We ran RPBE//rev-vdW-DF2 on COOH adsorbed on Mo(110) precovered with 2.7 N(CH3)2 per nm² (1.12 nm² cell) (remark: the same calculation in rev-vdW-DF2 missed its lab check on clean surfaces) and found that its formation energy (gas-phase references: H2O, CH4, H2) is 1.47 eV and its shift in adsorption energy vs. the clean surface (positive if weaker) is -0.07 eV.

When a Si vacancy near the interface of nitrided SiO2 on the polar faces of 4H-SiC (6.4 Å into the 4H-SiC from interface 2, the C face, (000-1), of 4H-SiC against nitrided SiO2, at a site bonded to 4 C, Fermi level at the VBM of 4H-SiC, against Si) is calculated with HSE06 hybrid DFT (remark: one site in one model; not checked against measurements), the defect formation energy E_f for q = -1 is 9.50 eV, the defect formation energy E_f for q = -2 is 11.85 eV, the defect formation energy E_f for q = -3 is 14.56 eV and the defect formation energy E_f for q = -4 is 17.72 eV.

When iPr-amd adsorbed on Al-terminated NiAl(100) (iPr-amd: N,N'-diisopropylacetamidinate) is calculated with optB88-vdW//rev-vdW-DF2 (remark: the same calculation in rev-vdW-DF2 missed its lab check), the formation energy (gas-phase references: CH4, NH3, H2) is 3.72 eV.

When interstitial O near the interface of SiO2 on Si(111) (0.7 Å into the Si from interface 1, bonded to 2 Si at charge 0, bonded to 2 Si at charge -2, Fermi level at the VBM of Si, against O2 molecules) is calculated with HISS (remark: one site in one model; not checked against measurements), the defect formation energy E_f for q = 0 is -3.75 eV.

When V_As near the In0.5Al0.5As/In0.5Ga0.5As(001) interface, with the In0.5Al0.5As pseudomorphic (9.5 Å into the In0.5Ga0.5As from interface 2, at a site bonded to 2 Ga + 2 In, Fermi level at the VBM of In0.5Ga0.5As, against grey As) is calculated with r2SCAN meta-GGA (remark: one site in one model; not checked against measurements), the defect formation energy E_f for q = +3 is 3.29 eV, the defect formation energy E_f for q = +1 is 2.26 eV, the defect formation energy E_f for q = 0 is 2.77 eV and the defect formation energy E_f for q = -2 is 4.09 eV.

We ran HISS on interstitial H in the near-interface region of the HfO2/Ga-terminated GaAs(001) system (0.7 Å into the amorphous HfO2 from interface 2, the lower cation-terminated (001) face of GaAs against HfO2, bonded to 1 O at charge +1, bonded to 1 O at charge -1, Fermi level at the VBM of GaAs, against H2 molecules) (remark: one site in one model; not checked against measurements) and found that its defect formation energy E_f for q = +1 is -1.62 eV.

When substitutional N on the O site in amorphous Ga-Zn-O (Ga:Zn = 2:1) (substituting an O whose pristine bonds were Ga 1.94 Å, Zn 1.97 Å, Zn 1.98 Å, Ga 2.13 Å, EF = E_CBM, chemical potentials from ½N2 and ½O2) is calculated with HSE06 hybrid DFT (remark: a learned potential made the glass; not checked against measurements, and a related check on crystals missed; one site in one model; includes a lasting rearrangement of the glass), the E^f (q = +1) is 6.11 eV.

When V_Ge near the SiO2/Ge(001) interface (0.8 Å into the Ge from interface 1, at a site bonded to 2 Ge + 2 O, Fermi level at the VBM of Ge, against Ge) is calculated with HSE06 hybrid DFT (remark: one site in one model; a nearby site is lower; a lower state of another sort isn't counted; includes a wider rearrangement of the stack; not converged with the cell's size; not checked against measurements), the defect formation energy E_f for q = -2 is 3.27 eV.